Calculated properties

| Crystal | Symmetry | Theory | Result |
|---|---|---|---|
| Sr2La3Cr2Ti2N10 | I4/mmm | PBEsol+DMFT at 600 K, paramagnetic | effective mass enhancement from dynamical mean-field theory 1.67; Sommerfeld constant per formula unit calculated within DMFT 33.4 mJ/(mol K²); largest unscreened (instantaneous) local moment along one axis within DMFT 2.00 μ_B; largest long-lived local moment along one axis in paramagnetic DMFT 0.84 μ_B; energy gap from paramagnetic DMFT 0.0 eV |
| Ba₄Nb₄O₁₁ | P4/mmm | r²SCAN+DMFT at 600 K, paramagnetic | effective mass enhancement from dynamical mean-field theory 1.20; largest unscreened (instantaneous) local moment along one axis within DMFT 1.57 μ_B; largest long-lived local moment along one axis in paramagnetic DMFT 0.20 μ_B; energy gap from paramagnetic DMFT 0.0 eV |